Simulation summary

crystal	case	functional	Ag–ligand Wiberg bond order (ring N donor)
aqueous [Ag(C2H3N3)2]⁺	linear, singlet, ligand bound by 2 ring N, protonated at ring N ×2; ligand, in any protonation state: 1,2,4-triazole	ωB97M-V/SMD//B3LYP-D4 with no outer waters	0.28